First-principles data

neutral Zn atom interacting with a neutral Ba atom in vacuum, lowest-energy spin-unrestricted solution found by scalar-relativistic r²SCAN => expectation value of the total spin-squared operator S² at r = 1.3 Å 2.02, expectation value of the total spin-squared operator S² at r = 1.4 Å 2.02, expectation value of the total spin-squared operator S² at r = 1.5 Å 2.02, expectation value of the total spin-squared operator S² at r = 1.6 Å 2.02, expectation value of the total spin-squared operator S² at r = 1.8 Å 2.02, expectation value of the total spin-squared operator S² at r = 2 Å 2.02
AlN (wurtzite), Y content 4.17% of cation sites, 0 GPa, one Al46Y2N48 quasirandom supercell, lowest of the unconstrained ferroelectric switching paths found, 48 formula units by HSE06 on r²SCAN+rVV10 geometries (remark: not checked against measurements) => switching barrier E_b 80.4 meV per formula unit
the gas-phase dissociation SiH(NH2)3⁺ → SiH(NH2)2 + NH2⁺ by ωB97M-V//ωB97X-D3(BJ) (remark: not checked against measurements) => 0 K dissociation energy 7.15 eV
HZO (HfZrO4) [Pc, no. 7], Mg-for-Hf substitution, polar orthorhombic phase, Hf and Zr in alternate (001) planes, charge -1, spin 1/2, about C1 symmetry, nucleus: Hf with 7 O at 2.03 to 2.26 Å, 2.26 Å from the atom with the most spin by r²SCAN on HSE06 geometries => Voronoi atomic spin population ρ -0.012 electrons
the gas-phase dissociative electron attachment e⁻ + SnMe2Br2 → SnMeBr2 + CH3⁻ by PBE0-D3(BJ)//ωB97X-D3(BJ) (remark: not checked against measurements) => E_th (thermochemical, 0 K) 2.82 eV
gas-phase abstraction from SiH3N(CH3)2 by CH3 to form SiH3N(CH2)(CH3) and CH4 by ωB97M-V//ωB97X-D3(BJ) => quantum tunnelling correction factor at 100 °C from the Eckart model for the highest transition state 5.8, quantum tunnelling correction factor at 200 °C from the Eckart model for the highest transition state 2.8, quantum tunnelling correction factor at 300 °C from the Eckart model for the highest transition state 2, quantum tunnelling correction factor at 400 °C from the Eckart model for the highest transition state 1.7
gaseous SiH3(OAc), name: (acetato)silane by CCSD(T)//ωB97X-D3(BJ) (remark: not checked against measurements) => IP_vert 10.81 eV, adiabatic ionization energy (cation is a weakly bound complex of fragments) 9.95 eV
LaF3(0001), ligand transfer F* + SiCl(CH3)3 → Cl* + SiF(CH3)3, which hands Cl to a top La atom (originally bonded to 9 F), periodic surface cell, 1.33 nm² in area by transition-state theory on rev-vdW-DF2//r²SCAN+rVV10 (remark: r2SCAN+rVV10 missed its lab check on barriers) => lg(r/s⁻¹) per free surface site at 150 °C, starting from the gas at a pressure of 1 Torr -5.0, lg(r/s⁻¹) per free surface site at 250 °C, starting from the gas at a pressure of 1 Torr -4.2, lg(r/s⁻¹) per free surface site at 350 °C, starting from the gas at a pressure of 1 Torr -3.6, base-10 logarithm of the forward rate constant in s⁻¹ at 150 °C, with the adsorbed state as the initial state 1.8, base-10 logarithm of the forward rate constant in s⁻¹ at 250 °C, with the adsorbed state as the initial state 3.6, base-10 logarithm of the forward rate constant in s⁻¹ at 350 °C, with the adsorbed state as the initial state 4.8
gas-phase dissociative electron attachment e⁻ + AlMe2I → AlMeI + CH3⁻ by ωB97M-V//ωB97X-D3(BJ) (remark: not checked against measurements) => E_th (thermochemical, 0 K) 3.52 eV
gas-phase ion-pair formation e⁻ + TiCpH → TiH⁺ + Cp⁻ + e⁻ by ωB97M-V//ωB97X-D3(BJ) (remark: not checked against measurements; unsure, as CCSD(T) disagrees) => E_th (thermochemical, 0 K) 9.09 eV
amorphous Si3N4 surface with 4.3 NH2 nm⁻² and 4.3 NH nm⁻², 1,3-dimethylimidazol-2-ylidene adsorbed, 1.16 nm² of surface per supercell by transition-state theory on rev-vdW-DF2//r²SCAN+rVV10 (remark: not checked against measurements; one patch of a glass that a learned potential made; the slab has a lower form) => Arrhenius activation energy of molecular desorption at 250 °C 0.78 eV, base-10 logarithm of the rate constant for desorption of the intact molecule in s⁻¹ at 150 °C 7.1, base-10 logarithm of the rate constant for desorption of the intact molecule in s⁻¹ at 250 °C 8.9, base-10 logarithm of the rate constant for desorption of the intact molecule in s⁻¹ at 350 °C 10.1, base-10 logarithm of the rate constant for desorption of the intact molecule in s⁻¹ at 450 °C 10.9
neutral Cu atom interacting with a neutral Rh atom in vacuum, lowest state found, E(AB) − E(A) − E(B) by scalar-relativistic ωB97M-V (remark: not checked against measurements) => interaction potential at an internuclear distance of 1.3 Å 29.60 eV, interaction potential at an internuclear distance of 1.4 Å 17.97 eV, interaction potential at an internuclear distance of 1.5 Å 10.67 eV, interaction potential at an internuclear distance of 1.6 Å 6.051 eV, interaction potential at an internuclear distance of 1.8 Å 1.080 eV, interaction potential at an internuclear distance of 2 Å -1.098 eV